Ni(PF3)4* on Al/Ni-terminated NiAl(110) | RPBE//rev-vdW-DF2 (remark: the same calculation in rev-vdW-DF2 missed its lab check) | adsorption energy ΔE_ads (exothermic negative) 0.18 eV | formation energy relative to Ni(s), HF(g), PH3(g) and H2(g) -5.33 eV
amorphous InGaZnO4 of low density (5.53 g/cm³), Zn atom (with a share of the trapped electrons; neighbours O at 1.88, 2.14 and 2.14 Å; nearest metal In at 2.60 Å; 3.89 Å from the defect) at an O vacancy holding one H (charge -1; as H on metal; the missing O was bonded to 1 In and 2 Ga; nearest metals Ga at 1.6 Å, In at 2.3 Å, Ga at 2.6 Å, Zn at 3.5 Å and Ga at 3.5 Å) | r²SCAN (remark: such values missed their lab check; a learned potential made the glass; metals trap two of the electrons, and in HSE06 such forms are almost never as stable as charge +1; includes a lasting rearrangement of the glass) | ⁶⁷Zn quadrupole coupling constant (C_Q) -29.8 MHz | asymmetry parameter of the nuclear quadrupole interaction 0.20
bare α-Al2O3 (0001) substrate, surface Al atom (bonded to 3 O, and to C of the adsorbate; 0.6 Å above the adsorbate-free surface's top heavy atom; one of 2 alike) beside reacted AlEt3 (split into C2H5Al (on O) and 2 × C2H5 (on Al)), adsorbed at a surface density of 0.73 × 10¹⁴ per cm² | PBEsol ΔSCF on r2SCAN+rVV10 geometries (remark: its lab check passed, but had no case like this; its calibration, in a metal, may not carry over; other products may be lower) | Al 2p3/2 BE (vs. E_vac of the adsorbate-free surface, one-point calibration to experiment) 77.40 eV
(101)-oriented α-cristobalite SiO2 with 4.9 × 10¹⁴ surface Si-CH3 groups/cm², O atom (in CO2; bonded to C, and to Si of the surface) of reacted CO2 (turned into C2H3O2 (with CH3 from the slab, on Si)), adsorbed at a surface density of 0.61 × 10¹⁴ per cm² | PBEsol ΔSCF on r2SCAN+rVV10 geometries (remark: its lab check passed, but had no case like this; other products may be lower) | O 1s BE (vs. E_vac of the adsorbate-free surface, one-point calibration to experiment) 537.93 eV | ΔBE(O 1s) vs. the substrate peak 1.13 eV
α-AlF3(01-12) at its fivefold site, ligand transfer F* + BCl3 → Cl* + BFCl2, which hands Cl to a top Al atom (originally bonded to 5 F), 1.92 nm² cell | r2SCAN+rVV10 (remark: not checked against measurements; the ligand ends on another atom) | reaction energy at infinite separation of both reactants and products -0.25 eV | energy change on desorption of the gaseous product 0.37 eV
wurtzite-structure AlN with 8.33% of its cation sites occupied by In, (0001) epitaxial film, biaxial strain of -1%, alloy modelled by one Al44In4N48 SQS, spatially uniform P reversal passing through hexagonal BN-like layers | LDA (remark: not checked against measurements) | ferroelectric switching barrier 532.4 meV per formula unit | energy of the polarization-reversed state with respect to the starting state, for a fixed dopant arrangement 0.0 meV per formula unit | Ps = ΔP/2 along the c axis 138.9 μC/cm2
surface reaction OOH_ads → OH_ads + O_ads on single-crystal Ru(0001) | RPBE//rev-vdW-DF2 (remark: a bond is so stretched that an adsorbate may be little more than its pieces; the path may not begin at the reactant's pose; no saddle was found on the path) | activation energy along the proposed path, from the adsorbed reactant 0.00 eV
plasma-free ALD of Co metal on Co(0001) by successive pulses of Co(CO)3(NO), NH3 and H2, doses: 10 Pa for 2 s then 100 Pa for 10 s then 100 Pa for 10 s, with 5 s purges | a mean-field microkinetic model on optB88-vdW//rev-vdW-DF2 (worse than guessing on published processes) (remark: this model missed its lab check; the model has no sink for the precursor's carbon, so any that stays limits growth; unlimited, CVD-like growth from an endless supply of gas, with solid CoN (which is unstable to its elements at 300 °C, and so stands for an impure film) favoured) | net GPC (Co, 200 °C) 0.71 atoms/nm² | net GPC (Co, 300 °C) 62 atoms/nm²
Si(100)(2×1)-Cl, one Cl atop each dimer atom, etch step (*Si)2SiCl2 + Cl2(g) → (*Si)SiCl3 + *SiCl (Cl2 breaking the Si-Si back bond; once the site has reacted with 1 Cl2), 1.18 nm^2 surface supercell | ωB97M-V//r2SCAN+rVV10 with a CCSD(T) cluster correction (remark: not checked against measurements; includes the strain of a crowded layer) | binding energy of the reactant on the surface before reaction (negative if bound) -0.21 eV | E(product) − E(separated reactants) -2.76 eV
SrPtIn in Pnma, r2SCAN structure, axes b < a < c | r2SCAN + Boltzmann transport with a constant relaxation time (remark: this method missed its lab check on Hall coefficients for a constant mean free path; so anisotropic that a polycrystal's value can lie far from the mean) | normal Hall coefficient at 295 K (low field along a, negative for n-type conduction) 5.83 ×10⁻¹⁰ m³/C | weak-field ordinary Hall coefficient at 295 K with the magnetic field along the b axis -0.870 ×10⁻¹⁰ m³/C | ordinary Hall coefficient R0 in the low-field limit (T = 295 K, H ∥ c, negative for electrons) 2.75 ×10⁻¹⁰ m³/C | ordinary Hall coefficient R0 in the weak-field limit at 295 K, averaged over directions (negative for electron-like carriers) 2.57 ×10⁻¹⁰ m³/C
surface reaction MoHBr3_ads → MoBr3_ads + H_ads on single-crystal Mo(110) | harmonic transition-state theory on optB88-vdW//rev-vdW-DF2 (remark: the same calculation in rev-vdW-DF2 missed its lab check on barriers; the path may rise further; only an estimate, as no saddle converged; a reactant or product has no intact minimum; further bonds break past the saddle) | log10 of the forward rate constant in s⁻¹ at 200 °C 10.4 | log10 of the forward rate constant in s⁻¹ at 300 °C 10.7 | log10 of the forward rate constant in s⁻¹ at 400 °C 10.9
thermal ALD of CoAl on Al/Co-terminated CoAl(110) from Co(Me-amd)2, then Al(CH3CH(CH2)CH3)3, doses: 10 Pa for 2 s then 100 Pa for 10 s, with 5 s purges, Me-amd: N,N'-dimethylacetamidinate | a mean-field microkinetic model on RPBE//rev-vdW-DF2 (worse than guessing on published processes) (remark: this model missed its lab check; the model has no sink for the precursor's carbon, so any that stays limits growth; no growth of CoAl; that may be false, as this functional puts deposition too far uphill) | net GPC (Al, 200 °C) 0.00 atoms/nm² | net GPC (Co, 200 °C) 0.00 atoms/nm² | net GPC (Al, 300 °C) 0.00 atoms/nm² | net GPC (Co, 300 °C) 0.00 atoms/nm² | net GPC (Al, 400 °C) 0.00 atoms/nm² | net GPC (Co, 400 °C) 0.00 atoms/nm²
wurtzite AlN in P63mc, Si on N's site, charge +1, spin 1, about Cs symmetry, nucleus: Al with 3 N at 1.84 to 1.87 Å and 1 Si at 2.31 Å, 2.31 Å from the atom with the most spin, mean of 2 alike | DD-PBE0 on HSE06 geometries (remark: the isotropic part lacks core polarization) | a_iso(²⁷Al) 33.9 MHz | ²⁷Al dipolar hyperfine coupling b (A∥ = a_iso + 2b) 8.70 MHz
the gas-phase abstraction TiF4 + H → TiF3 + HF | ωB97X-D3(BJ) | Hirshfeld charge of Ti in the first product 0.78 e | r(H–F) for the bond formed in the second product 0.93 Å | Mayer bond order of the new H-F bond in the second product 0.97
Ni in place of one Si atom in the top plane of the Si-terminated PtSi(011) surface, axes b < a < c, Ni relaxes off the site | RPBE on rescaled rev-vdW-DF2 geometries (remark: the same calculation in rev-vdW-DF2 missed its lab check on pure metals) | formation energy of substitutional Ni with respect to elemental solid Si and ferromagnetic bulk Ni 0.41 eV | ΔE_seg (this site minus the equivalent site at 5.1 Å depth) -0.50 eV
Pca2₁ Hf0.5Zr0.5O2 with Lu on 12.5% and Nb on 12.5% of the cation sites, zero stress, one Hf12Zr12Lu4Nb4O64 special quasirandom structure (SQS) | r2SCAN+rVV10 | ECN(Nb) 6.3 | average bond length lav of Nb 2.039 Å | ECN(O) 3.3 | average bond length lav of O 2.128 Å
gas-phase reaction Ru(C2H5)Cp(CO) + HOSiH2OSiH2OH → RuH(OSiH2OSiH2OH)(C2H5)Cp(CO), second reactant: a molecular model of a pair of neighbouring silanols; surface modeled: silica | r2SCAN-D4//ωB97X-D3(BJ) (remark: not checked against measurements; a species has a lower, rearranged form) | heat of reaction ΔH at 298 K 2.5 kJ/mol
adsorbed CH2CNHC on Ni(111) | rev-vdW-DF2 (remark: this method missed its lab check) | formation energy E_f with respect to gaseous CH4, NH3 and H2 4.25 eV
KAu4Sn6 in Fddd, r2SCAN structure, axes a < b < c | HSE06 | specific Sharvin conductance, (001) plane 0.161 ×10¹⁵ S/m² | specific Sharvin conductance, (100) plane 0.317 ×10¹⁵ S/m² | specific Sharvin conductance, (010) plane 0.351 ×10¹⁵ S/m² | specific Sharvin conductance, (110) plane 0.334 ×10¹⁵ S/m² | specific Sharvin conductance, (101) plane 0.305 ×10¹⁵ S/m² | specific Sharvin conductance, (011) plane 0.336 ×10¹⁵ S/m²
reaction Me-amd* + HI* → HMe-amd* + I* on Ir(111), HMe-amd: N,N'-dimethylacetamidine, Me-amd: N,N'-dimethylacetamidinate | rev-vdW-DF2 | d(I–H) at the transition state for the bond being cleaved 1.68 Å | TS N···H distance (bond formation) 2.06 Å | abs(ν_imag) at the TS, rigid slab 197 cm^-1 | net Bader charge on the adsorbate in the activated complex -0.05 e | change in forward activation energy on including zero-point energy -0.01 eV
phosphorus on Si sites in the B20 CoSi(001) / Ti-terminated TiN(111) coincidence interface, solute on an Si site 1.1 Å from the interface, one per 1.15 nm², 6:15 cell match, 0° rotation, TiN strain 1.5% and -2.4% | r²SCAN (remark: not checked against measurements; an idealized interface, with no sites tried inside the TiN; the host has moments that may be an artifact; the interface was relaxed in a higher electronic state) | solute binding energy relative to a substitutional site in bulk CoSi, negative if bound -0.64 eV
4H-SiC, ruthenium atom occupying a carbon lattice site, at the 2a Wyckoff position with 4 Si nearest neighbours, average distance 1.89 Å | DD-RSH-CAM | nearest-neighbour Ru–Si distance, charge state +2 2.21 Å | off-center distance of the Ru dopant, charge state +2 0.88 Å | nearest-neighbour Ru–Si distance, charge state +1 2.21 Å | off-center distance of the Ru dopant, charge state +1 0.61 Å | nearest-neighbour Ru–Si distance, charge state 0 2.15 Å | off-center distance of the Ru dopant, charge state 0 0.10 Å
WS2(bottom)/MoS2(middle)/WS2(top) trilayer in AbA CaC AbA registry, bottom-up stacking notation, uppercase anions, strained into a commensurate 1×1 cell | rev-vdW-DF2 (remark: not checked against measurements) | valence band maximum with respect to the top-surface vacuum level -5.534 eV | EC − E_vac,top -4.461 eV
the gas-phase dissociation TaF2(NH2) → TaF2 + NH2 | r2SCAN-D4//ωB97X-D3(BJ) (remark: not checked against measurements; a ground state's spin is unsure) | ΔE_diss(0 K) 4.29 eV